DFT results

At the DFT-PBEsol level, Zr4CSb2P (space group P-3m1) (remark: without LO-TO splitting) shows an ω_max(Γ) of 476 cm^-1.

At the DFT-r2SCAN level, Ga3PAsSb (space group Imm2) (remark: doubtful) shows a relative permittivity εr (electronic contribution, averaged over directions) of 12.25, an isotropic average of the lattice thermal conductivity tensor at 300 K of 23.69 W m-1 K-1, an average lattice thermal conductivity of the isotopically pure crystal at 300 K of 24.25 W m-1 K-1 and an orientationally averaged refractive index in the long-wavelength limit of 3.500.

At the SCAN level, Al5CuRh2 (space group Pm) shows a density of states N(E) averaged over approximately EF ± 0.2 eV of 0.256 states/eV per atom.

At the DFT-PBEsol level, In2Mg2O5 (space group R3m) (-1.5% uniaxial strain parallel to [0001]) shows a volume per atom of 12.9 Å^3/atom.

According to GW (G₀W₀@HSE06), CdK2SiO4 (space group I-4) has a calculated bandgap energy of 5.52 eV.

According to DFT-PBEsol, Ga5N3O3 (space group Pmm2) has an ε(0) of 9.7.

At the DFT-r2SCAN level, Pb3Ga2La4Ge3 (space group C2) shows a mass density of 7.702 g/cc, an average nearest-neighbor distance of 2.821 Å, an a-axis lattice constant of 6.188 Å, a lattice parameter b of 17.29 Å, a cell parameter along the c axis of 6.186 Å and a conventional-cell β of 91.09 degrees.

According to r2SCAN+rVV10, Cu2Pt (space group I4/mmm) has a volume per atom of 12.7 Å^3/atom.

At the DFT-r2SCAN level, Hg2Cd3MgSe6 (space group P3m1) shows a frequency of the lowest Γ-point optical mode (negative values denote imaginary frequencies) of 17.59 cm^-1.

According to DFT-r2SCAN, TlMgF3 fluoroperovskite has a frequency of the lowest Γ-point optical mode (negative values denote imaginary frequencies) of 99.31 cm^-1, a relative permittivity εr (electronic contribution, averaged over directions) of 3.060, an orientationally averaged refractive index in the long-wavelength limit of 1.749 and an extraordinary minus ordinary refractive index of 0.000.

At the rMS-RPBEl level, NaSnAs (space group R3m) (remark: doubtful: the cell isn't fully relaxed) shows a harmonic average of the effective mass of holes over crystal directions of 0.446 m_e.

According to BEEF-vdW, GaSc2N3 (space group C2/m) has a volume per atom of 11.0 Å^3/atom.